First-principles data

Formula & System & Theory & Remark & Bader charge of Zr with the core hole (hole charge included) [e] \\
\hline
clean (-111) face of ZrO$_{2}$ in the monoclinic phase & surface Zr atom (bonded to 6 O, and to Co of the adsorbate; 1.1 Å below the adsorbate-free surface's top heavy atom) beside intact adsorbed CoCp(CO)2, at a coverage of 0.75/nm² & r2SCAN on r2SCAN+rVV10 geometries & less sure, as electrons probably drifted into a level that the hole pulls down & 2.57 \\